* Rh(110)/BAs(110) stack: r²SCAN+rVV10 shortest film–substrate distance 2.06 Å, interfacial dipole -0.64 eV
* cubic TaN(100)/BiOBr(001) stack: r²SCAN+rVV10 (remark: this method failed a lab check: work of separation) ideal work of separation 0.58 J/m^2